Simulation summary

PBEsol run on quaternary Heusler MnRhCoSn, (110) slab, 6.4 Å thin film finished: magnetic moment = 1.11 Bohr magnetons per atom
HSEsol run on LaSnO (space group P4/nmm), (100) surface, 10.1 Å film (remark: doubtful) finished: E_vac − EF = 2.85 eV
OFR2 run on Co₂PdNi (space group P3m1, no. 156) finished: near-EF spin polarization = -61.76 %, highest spin moment of any atom = 1.912 Bohr magnetons
r²SCAN run on NaLiMgTe₂ (space group Cm, no. 8) finished: average electron effective mass = 0.21 mₑ